Calculated properties

compound, symmetry, system, functional, remark, result
InAl3PAs3, Pm, -0.8% uniaxial strain along [001], PET-OMat-S (machine-learned potential), -, strain energy 0.439 meV/atom; uniaxial stress σ (positive in tension) -0.742 GPa
Mg3Ag13, "P4mm, tetragonal", biaxially strained by -1% in the (001) plane, EAM (force field), -, strain energy 0.643 meV/atom; half-trace of the in-plane stress tensor (compression negative) -0.624 GPa
monoclinic NaOH, P21/m, +1% biaxial strain in the (001) plane, r²SCAN, -, strain energy 0.733 meV/atom; half-trace of the in-plane stress tensor (compression negative) 1.071 GPa
dimagnesium silicate, "P-3m1, trigonal", +2% uniaxial strain parallel to [0001], MACE-MPA-0 (machine-learned potential), -, strain energy 3.931 meV/atom; uniaxial stress σ (positive in tension) 5.848 GPa
AgCuAl2, "P-6m2, hexagonal", biaxially strained by -1.5% in the (0001) plane, GGA-PBE, doubtful, strain energy 4.541 meV/atom
Ti3VO8, "Cmmm, orthorhombic", "(001) plane strained biaxially by +2.4%, remaining dimensions unchanged", MACE-MPA-0 (machine-learned potential), -, strain energy 13.83 meV/atom; half-trace of the in-plane stress tensor (compression negative) 8.145 GPa
TiTaRuCo5, "Pmm2, orthorhombic", biaxially strained by +2% in the (100) plane, MACE-MPA-0 (machine-learned potential), -, strain energy 7.464 meV/atom; half-trace of the in-plane stress tensor (compression negative) 4.620 GPa
ordered Ge0.75Si0.25, "P3m1, trigonal", "(0001) plane strained biaxially by -4.5%, remaining dimensions unchanged", SevenNet-0 (machine-learned potential), -, strain energy 45.08 meV/atom; half-trace of the in-plane stress tensor (compression negative) -8.120 GPa
cadmium(II) fluoride, "P4_2/mnm, tetragonal", biaxially strained by -1.2% in the (001) plane, PET-MAD-S 1.6 (machine-learned potential), -, strain energy 1.199 meV/atom; half-trace of the in-plane stress tensor (compression negative) -1.065 GPa
indium orthoniobate, "Cmmm, orthorhombic", biaxially strained by +2% in the (001) plane, CHGNet 0.3.0 (machine-learned potential), -, strain energy 7.375 meV/atom; half-trace of the in-plane stress tensor (compression negative) 4.394 GPa
GeSiO4, Cmmm, -1.5% biaxial strain in the (001) plane, GGA-PBEsol, -, strain energy 6.111 meV/atom; half-trace of the in-plane stress tensor (compression negative) -7.324 GPa
C15 TiCo2, -, +3% uniaxial strain parallel to [001], r²SCAN, doubtful: it includes the strain energy of another functional's geometry, strain energy 7.167 meV/atom
Ba2ZrTiO6, "P4/mmm, tetragonal", "+4.5% [001] uniaxial strain, lateral dimensions fixed", LDA, -, strain energy 17.61 meV/atom; uniaxial stress σ (positive in tension) 7.690 GPa
α-CsCl, Pm-3m, -1.5% biaxial strain in the (111) plane, GGA-PBEsol, -, strain energy 1.796 meV/atom; half-trace of the in-plane stress tensor (compression negative) -0.523 GPa
ordered Ge1.5Si1.5N4, "Pm, monoclinic", -1.5% uniaxial strain parallel to [100], CHGNet 0.3.0 (machine-learned potential), -, strain energy 1.229 meV/atom; uniaxial stress σ (positive in tension) -2.197 GPa
ordered Hf0.5Zr0.5O2, "P-4m2, tetragonal", -0.5% uniaxial strain parallel to [001], GGA-PBE, -, strain energy 0.273 meV/atom; uniaxial stress σ (positive in tension) -1.338 GPa